Computed values

- H solute at the Σ9 (221)[11̄0] STGB in fcc Cu, interstitially segregated, 2.61 solute atoms per square nanometre: r2SCAN + Landauer transport (remark: this method missed its lab check on pure metals' clean boundaries) specific resistance added to the clean boundary's 0.038 fΩ m², specific resistance 0.286 fΩ m², mean electron reflection probability 24.6 %, Landauer conductance per area 0.8595 ×10¹⁵ S/m²
- Cl-decorated Σ3 (111)[11̄0] STGB of BCC Mo, on Mo sites, solute coverage 5.82 atoms/nm²: PBEsol + Landauer transport (remark: the same calculation in r2SCAN missed its lab check on pure metals' clean boundaries; the solute changed the boundary's structure; may not be converged) specific resistance added to the clean boundary's 0.483 fΩ m², specific resistance 1.26 fΩ m², mean electron reflection probability 61.0 %, Landauer conductance per area 0.4863 ×10¹⁵ S/m²